| Formula | System | Functional | Remark | Half the slab's total excess 2D stress along the 5.04 Å lattice vector (tensile positive) [N/m] | Excess stress per surface transverse to the 5.04 Å cell edge (positive values tensile) [N/m] | abs. excess shear stress (per face, along the 5.04 Å cell axis) [N/m] |
|---|---|---|---|---|---|---|
| vacuum-separated Hf₀.₅Zr₀.₅O₂ (101) slab containing 8 cation planes and constructed from the non-centrosymmetric orthorhombic structure (space group Pca2_1) | 2 H₂O adsorbed for every 37 Å² of each face, alternately stacked Hf and Zr planes, polar direction parallel to c | r2SCAN+rVV10 | not checked against measurements; includes the effect of the field from its faces' net charge; it may have no barrier to the lower form; only metastable | -2.26 | 0.28 | 0.42 |
| a free-standing (112) film of 10 cation layers cut from tetragonal (P42/nmc) HfO2 | indexed on a 3.6 × 3.6 × 5.2 Å cell, bare | r2SCAN+rVV10 | not checked against measurements; the film left that phase as it relaxed, and what it became depends on the search | -2.85 | -0.59 | 0.03 |